{"compound": "Ag2RuBr6", "space_group": "R-3", "system": "sheet, 2 layers", "method": "LDA", "maximum local spin moment [μ_B]": 1.170}